Substitutional Sb on the N site (SbN) in AlN (charge -1, spin 1/2, about Cs symmetry, nucleus: Al with 4 N at 1.86 to 1.93 Å and 1 Al at 2.63 Å, 2.63 Å from the atom with the most spin, mean of 2 alike) was studied in PBEsol on HSE06 geometries, where its quadrupole coupling eQVzz/h of ²⁷Al equals 2.92 MHz and its net spin on the atom (in its Voronoi cell) equals 0.085 electrons.
Within DD-PBE0 on HSE06 geometries, a C–Ga defect pair (CO–GaAl) in α-Al2O3 (charge -1, spin 1/2, about C1 symmetry, nucleus: Al with 5 O at 1.85 to 2.10 Å and 1 C at 1.98 Å, 1.98 Å from the atom with the most spin) is found to have a quadrupole coupling eQVzz/h of ²⁷Al of -11.2 MHz and a net spin on the atom (in its Voronoi cell) of 0.027 electrons.